Calculated properties

Q: What does PET-OMat-S+D3(BJ) (machine-learned potential) give for monoclinic silicon(IV) oxide (SiO₂) (space group C2, monoclinic) ((001)-plane biaxial strain: +1.5%, cell clamped out of plane)?
A: The strain energy per atom is 3.313 meV atom⁻¹ and the average in-plane normal stress (+ tensile, − compressive) is 2.029 GPa.

Task: estimate the PBE result for cubic perovskite barium zirconium oxide (-3% biaxial strain parallel to (001)).
Answer: strain energy per atom 31.51 meV atom⁻¹ and average in-plane normal stress (+ tensile, − compressive) -11.55 GPa

Q: What does PBEsol+D3(BJ) give for InGaAsSb (space group Pmm2) (-0.75% biaxial strain in the (010) plane)?
A: The strain energy per atom is 1.277 meV atom⁻¹ and the average in-plane normal stress (+ tensile, − compressive) is -0.854 GPa.

Task: estimate the SevenNet-0 (machine-learned potential) result for monoclinic Ti₂CoPtSi₂ (space group P2₁/m, monoclinic) (+3.6% strain along [100], no Poisson relaxation).
Answer: strain energy per atom 11.72 meV atom⁻¹ and uniaxial stress σ (positive in tension) 7.099 GPa

Task: estimate the PET-OMat-S (machine-learned potential) result for rutile cobaltous fluoride (-4.5% biaxial strain parallel to (001)).
Answer: strain energy per atom 22.48 meV atom⁻¹ and average in-plane normal stress (+ tensile, − compressive) -6.935 GPa

Q: What does SevenNet-0 (machine-learned potential) give for monoclinic Y₃In₂Al₃N₈ (space group Cm, monoclinic) (-0.8% biaxial strain parallel to (001))?
A: The strain energy per atom is -0.725 meV atom⁻¹ and the average in-plane normal stress (+ tensile, − compressive) is -1.472 GPa.

Task: estimate the r²SCAN0 result for ScSnGeSbSe5 (space group P3m1) (+2% biaxial strain in the (0001) plane, other dimensions held) (remark: doubtful: it includes the strain energy of another functional's geometry).
Answer: strain energy per atom 20.60 meV atom⁻¹

Task: estimate the CHGNet 0.3.0 (machine-learned potential) result for tetragonal CdZnO₂ (space group P4̄m2, tetragonal) (uniaxially strained by +0.75% along [100]).
Answer: strain energy per atom 0.188 meV atom⁻¹ and uniaxial stress σ (positive in tension) 0.557 GPa

Task: estimate the MACE-MPA-0 (machine-learned potential) result for a sheet of AuAlSe₂ (in-plane εxx = εyy = +3%) (remark: doubtful: it relaxed to a cell whose proportions differ from the given one's by over 8%).
Answer: strain energy per atom 11.03 meV atom⁻¹ and average in-plane stress σ2D (+ tensile, − compressive) 1.222 N/m

Task: estimate the rigid-ion Morse (force field) result for monoclinic BST 50/50 (BaSrTi₂O₆) (space group Pm, monoclinic) ((001)-plane biaxial strain: +2.4%, cell clamped out of plane) (remark: doubtful).
Answer: strain energy per atom 15.20 meV atom⁻¹ and average in-plane normal stress (+ tensile, − compressive) 7.633 GPa

Q: What does GFN1-xTB (tight binding) give for GeSi2N4 (space group Imma) (+1.12% shear strain between [010] and [001])?
A: The strain energy per atom is 0.646 meV atom⁻¹ and the σ_shear is 1.960 GPa.

Task: estimate the PBEsol result for a sheet of InS (+0.8% uniaxial strain in its plane, at right angles to a shortest lattice vector).
Answer: strain energy per atom 0.330 meV atom⁻¹ and σ2D (uniaxial, tensile positive) 0.458 N/m

Task: estimate the CHGNet 0.3.0 (machine-learned potential) result for monoclinic ZrTaNbN₃ (space group C2/c, monoclinic) (+1% strain along [001], no Poisson relaxation).
Answer: strain energy per atom 1.053 meV atom⁻¹ and uniaxial stress σ (positive in tension) 2.955 GPa

Q: What does PBE give for tetragonal Ca₂ScVO₆ (space group I4/m, tetragonal) (+2% biaxial strain parallel to (001))?
A: The strain energy per atom is 7.110 meV atom⁻¹ and the average in-plane normal stress (+ tensile, − compressive) is 4.865 GPa.

Q: What does PET-OMat-S (machine-learned potential) give for orthorhombic Nb₃V₂N₅ (space group Amm2, orthorhombic) ((100)-plane biaxial strain: +2%, cell clamped out of plane)?
A: The strain energy per atom is 18.18 meV atom⁻¹ and the average in-plane normal stress (+ tensile, − compressive) is 13.62 GPa.

Task: estimate the PET-OMAD-S (machine-learned potential) result for orthorhombic Ag₃Cu₃Sn₂ (space group Pmm2, orthorhombic) (-1% biaxial strain parallel to (001)).
Answer: strain energy per atom 1.081 meV atom⁻¹ and average in-plane normal stress (+ tensile, − compressive) -1.340 GPa

Q: What does PBEsol give for rhombohedral Ge₂SiN₄ (space group R3m, rhombohedral) (+4.5% biaxial strain parallel to (112̄0))?
A: The strain energy per atom is 66.63 meV atom⁻¹ and the average in-plane normal stress (+ tensile, − compressive) is 23.36 GPa.

Q: What does MACE-MPA-0 (machine-learned potential) give for orthorhombic Nb₂WMo (space group Pmm2, orthorhombic) (+2% biaxial strain parallel to (001))?
A: The strain energy per atom is 12.89 meV atom⁻¹ and the average in-plane normal stress (+ tensile, − compressive) is 5.839 GPa.

Task: estimate the LDA result for tetragonal Zn₅Se₂Te₃ (space group I4̄m2, tetragonal) (+3% strain along [001], no Poisson relaxation).
Answer: strain energy per atom 5.530 meV atom⁻¹ and uniaxial stress σ (positive in tension) 2.279 GPa

Task: estimate the PET-OMat-S+D3(BJ) (machine-learned potential) result for GeSiO4 (space group Cmmm) (+3% biaxial strain in the (001) plane, other dimensions held).
Answer: strain energy per atom 21.83 meV atom⁻¹ and average in-plane normal stress (+ tensile, − compressive) 12.11 GPa

Q: What does EAM (force field) give for cubic CoFe (space group Pm3̄m, cubic) (+2% strain along [111], no Poisson relaxation)?
A: The strain energy per atom is 4.726 meV atom⁻¹ and the uniaxial stress σ (positive in tension) is 6.395 GPa.

Task: estimate the MACE-MPA-0 (machine-learned potential) result for wurtzite aluminum monophosphide (+2% biaxial strain parallel to (0001)).
Answer: strain energy per atom 9.662 meV atom⁻¹ and average in-plane normal stress (+ tensile, − compressive) 3.626 GPa

Q: What does GFN1-xTB (tight binding) give for 4H-SiC (space group P63mc) (-3% uniaxial strain along [0001], other dimensions held)?
A: The strain energy per atom is 15.02 meV atom⁻¹ and the uniaxial stress σ (positive in tension) is -14.52 GPa.

Task: estimate the PET-OMAD-S (machine-learned potential) result for spinel trigermanium tetranitride (+3% strain along [001], no Poisson relaxation).
Answer: strain energy per atom 9.730 meV atom⁻¹ and uniaxial stress σ (positive in tension) 10.23 GPa

Q: What does CHGNet 0.3.0 (machine-learned potential) give for orthorhombic HfZr₂SnO₈ (space group Amm2, orthorhombic) (-0.5% biaxial strain parallel to (010))?
A: The strain energy per atom is 0.315 meV atom⁻¹ and the average in-plane normal stress (+ tensile, − compressive) is -0.928 GPa.

Task: estimate the PBE result for zincblende indium monoarsenide (+2% strain along [111], no Poisson relaxation).
Answer: strain energy per atom 3.373 meV atom⁻¹ and uniaxial stress σ (positive in tension) 1.785 GPa

Q: What does LDA give for monoclinic GeSi₃O₈ (space group C2, monoclinic) (uniaxially strained by -2% along [001])?
A: The strain energy per atom is 0.818 meV atom⁻¹ and the uniaxial stress σ (positive in tension) is -0.951 GPa.

Q: What does PBE give for GaAlNAs (space group Pmm2) (+1.5% uniaxial strain along [100])?
A: The strain energy per atom is 1.107 meV atom⁻¹ and the uniaxial stress σ (positive in tension) is 1.527 GPa.

Q: What does PET-OMAD-S+D3(BJ) (machine-learned potential) give for ε-indium(II) selenide (+1.5% biaxial strain parallel to (0001))?
A: The strain energy per atom is 3.231 meV atom⁻¹ and the average in-plane normal stress (+ tensile, − compressive) is 1.187 GPa.

Task: estimate the r²SCAN result for triclinic In₂Ga₅As₇ (space group P1, triclinic) (-2.4% biaxial strain parallel to (100)).
Answer: strain energy per atom 12.74 meV atom⁻¹ and average in-plane normal stress (+ tensile, − compressive) -3.541 GPa

Q: What does MACE-MPA-0 (machine-learned potential) give for tetragonal TiV₄Si₃ (space group I4/mcm, tetragonal) (-2.4% biaxial strain parallel to (001))?
A: The strain energy per atom is 20.64 meV atom⁻¹ and the average in-plane normal stress (+ tensile, − compressive) is -10.78 GPa.

Task: estimate the PBEsol result for cubic cadmium gallium sulfide (CdGa₂S₄) (space group Fd3̄m, cubic) (uniaxially strained by +1.2% along [001]).
Answer: strain energy per atom 0.316 meV atom⁻¹ and uniaxial stress σ (positive in tension) 0.432 GPa